Task: estimate the r2SCAN+rVV10 result for the reaction SiH3CH3(g) → SiH2CH3* + H* (dissociative adsorption) at facing atoms of two dimer rows (bare Si and bare Si) on clean Si(001)-(2×1) (2.36 nm² surface cell) (remark: not checked against measurements; a state with two lone dangling bonds may have a lower, spin-polarized form).
Answer: energy change on going from the separated reactants to the product -2.14 eV

Task: estimate the transition-state theory on optB88-vdW//r2SCAN+rVV10 result for the reaction Hf(NMe2)4 → C8H23HfN4* + H* (by C-H scission; Hf(NMe2)4 = tetrakis(dimethylamido)hafnium) at a full inhibitor layer of aniline (bound by aniline → C6H6N* + ½ H2; 2.6 per nm²), less one molecule per cell, on bare Mo(110) (1.54 nm² cell, gas at 10 Pa) (remark: not checked against measurements; with estimated vibrations).
Answer: activation energy of the reaction from the adsorbed state, from the local Arrhenius slope at 250 °C 0.40 eV, common logarithm of the forward reaction rate coefficient (per second, from the adsorbed state) at 250 °C 5.3, log10 of the backward rate constant (s⁻¹) at 250 °C 1.7 and log10 of the reaction probability at 250 °C -3.8

Q: What does r²SCAN give for an interstitial Ta atom in B-niobium pentoxide (remark: the guest may have taken a host atom's site)?
A: The nearest-neighbour distance d_NN of Ta (neighbour: O), charge +5 is 1.93 Å, the nearest-neighbour distance d_NN of Ta (neighbour: O), charge +3 is 1.83 Å and the nearest-neighbour distance d_NN of Ta (neighbour: O), charge +1 is 1.84 Å.

Task: estimate the r²SCAN result for an O atom (bonded to 1 In and 3 Zn; 1.99 Å from the defect) at interstitial H (charge -1; as a hydroxyl; nearest metals In at 2.6 Å, Zn at 2.6 Å, In at 2.6 Å, In at 2.6 Å and Zn at 2.7 Å) in In-Ga-Zn oxide (amorphous, 2:1:1 metal atomic ratio) (remark: not checked against measurements; a learned potential made the glass; it may ionize in a larger cell; metals trap two of the electrons, and in HSE06 such forms are almost never as stable as charge +1; without the cell's charged background, about 0.2 eV higher per unit of positive charge; with the core hole its sign may differ).
Answer: initial-state chemical shift of the O 1s binding energy from its mean in the defect-free film -0.02 eV and initial-state O 1s core-level binding energy shift relative to the same atom in the defect-free structure -0.52 eV